Simulation summary

r2SCAN+rVV10 run on HfSe2 (P-3m1), 1T stacking finished: Bader charge of Se (on the site beside 3 Hf) = -1.02 e, Bader charge of Hf (on the site beside 6 Se) = 2.03 e
r2SCAN (VASP) run on Au (Fm-3m), Se on Au's site at the coherent twin boundary on (111) finished: Bader charge of Se (on the site nearest the fault plane) = -0.1 e, shortest Se-Au distance (on the site nearest the fault plane) = 2.957 Å, displacement of Se off its site (on the site nearest the fault plane) = 0.00 Å, Bader charge of Se (far from the fault) = -0.1 e, shortest Se-Au distance (far from the fault) = 2.945 Å, displacement of Se off its site (far from the fault) = 0.00 Å
DFT-r2SCAN run on zinc-blende SeZn (F-43m), substitutional Ge on the Zn site, q = 0 finished: Bader charge of Se (mean over 4 atoms 2.7 Å from the defect's centre) = -0.80 e, Bader charge of Zn (mean over 11 atoms 4.1 Å from the defect's centre) = 0.81 e, Bader charge of Se (mean over 4 atoms 4.7 Å from the defect's centre) = -0.81 e